At the HSE06 level, Hf incorporated on the Li sublattice in alpha-lithia (1 out of 32) (remark: doubtful: it includes the strain energy of another functional's geometry) shows a substitutional energy of 6.65 eV. At the OFR2 level, W incorporated on the Hf sublattice (15-fold site) in AlHf₃N (Cmcm) (1 out of 18) (remark: doubtful: it includes the strain energy of another functional's geometry) shows a substitutional energy of 1.55 eV. At the GGA-PBEsol level, Te substituting for As (site 3 of 4) in InGa3As4 (Pm) (1 in 16) (remark: doubtful) shows a substitutional energy of 0.69 eV. At the r²SCAN level, Cu incorporated on the Zn sublattice (site 1 of 3) in ZnCdTe₂ (P1) (1 out of 6) shows a substitutional energy of 1.37 eV.